Calculated properties

At the HSE06 on r2SCAN geometries level, an O atom (bonded to 1 In, 1 Ga and 2 Zn; 2.85 Å from the defect) at an O vacancy (charge +2; the missing O was bonded to 3 Ga; nearest metals Ga at 1.7 Å, Ga at 2.1 Å, Ga at 2.7 Å, Ga at 2.7 Å and In at 3.3 Å) in amorphous InGaZnO₄ quenched at 3 K/ps (remark: such values missed their lab check; a learned potential made the glass; includes a lasting rearrangement of the glass) shows a ¹⁷O NMR quadrupolar coupling parameter C_Q of -2.65 MHz.